Simulation summary

InSe2O5F (C2221), at 300 K by r²SCAN → cutoff frequency for 50% of the phonon heat transport in 100 nm grains 41 cm^-1, cutoff frequency for 90% of the phonon heat transport in 100 nm grains 114 cm^-1
orthorhombic Mn2BaO3 (Immm, no. 71) by r²SCAN+U → magnetic moment per atom 0.0 Bohr magnetons per atom
orthorhombic Zn3LaAs3 (Pnma, no. 62) by r²SCAN → single-axis rms displacement u_rms (La, 298 K) 0.100 Å, single-axis rms displacement u_rms (Zn, 298 K) 0.110 Å, single-axis rms displacement u_rms (As, 298 K) 0.092 Å
triclinic BaSi7P10 (P1, no. 1) by r²SCAN (remark: signs depend on the cell's orientation) → Pockels coefficient r33 1.70 pm/V, Pockels coefficient r23 -1.62 pm/V, Pockels coefficient r42 -1.62 pm/V, Pockels coefficient r21 -1.19 pm/V, Pockels coefficient r63 0.99 pm/V, Pockels coefficient r52 0.87 pm/V
tetragonal Rh4SrAs2 (P4_2/mnm, no. 136) by r²SCAN → resistivity temperature coefficient α at 300 K 0.36 % per K, resistivity ρ at T = 77 K 4.1 micro-ohm cm, 8 nm wire resistivity at 300 K along the best of three axes 19 micro-ohm cm, current-weighted electron mean free path at 300 K 6.0 nm, Drude momentum relaxation time at 300 K 13 fs, electronic part of the thermal conductivity at 300 K derived from the electrical resistivity via the W–F law 29 W/(m K)
orthorhombic WO2Cl2 (Pmc2_1, no. 26), p-type carriers by HSE06 + SOC → S at carrier concentration 1e+18 cm⁻³ and T = 900 K 859 μV/K, S at carrier concentration 1e+19 cm⁻³ and T = 900 K 660 μV/K, S at carrier concentration 1e+20 cm⁻³ and T = 900 K 462 μV/K, S at carrier concentration 1e+21 cm⁻³ and T = 900 K 266 μV/K
monoclinic Ca2SrBaTe4 (P2/m, no. 10) by r²SCAN and r²SCAN+rVV10 → static εr 11
SrGeTeO6 (P312), electrons by r²SCAN + SOC → S at carrier concentration 1e+18 cm⁻³ and T = 900 K -547 μV/K, S at carrier concentration 1e+19 cm⁻³ and T = 900 K -350 μV/K, S at carrier concentration 1e+20 cm⁻³ and T = 900 K -167 μV/K
MnGa2Te3S (P1) by r²SCAN+rVV10 and PBEsol+U (remark: signs depend on the cell's orientation) → piezoelectric matrix element d31 (strain-charge form) -0.5 pC/N, piezoelectric matrix element d32 (strain-charge form) 0.7 pC/N, piezoelectric matrix element d33 (strain-charge form) 0.4 pC/N, piezoelectric matrix element d34 (strain-charge form) -1.1 pC/N, piezoelectric matrix element d35 (strain-charge form) -0.7 pC/N, piezoelectric matrix element d36 (strain-charge form) 3.2 pC/N
monoclinic GaZn2AsO6 (C2/c, no. 15) by r²SCAN → electron Fröhlich parameter αe 1.30, electron polaron binding energy Ep 88 meV, electron polaron mass 0.34 mₑ, averaged LO-phonon energy ELO 66 meV
Cd2ZnSe3 (Imm2) by r²SCAN+rVV10 and r²SCAN → electron Fröhlich parameter αe 0.370, electron polaron binding energy Ep 10 meV, electron polaron mass 0.11 mₑ, αh 0.824, binding energy E_pol of a hole polaron 22 meV, averaged LO-phonon energy ELO 27 meV
hexagonal OsNa2O4 (P-62m, no. 189) by r²SCAN (remark: has imaginary modes; without LO-TO splitting) → highest phonon wavenumber at q = 0 (without LO–TO splitting) 846 cm^-1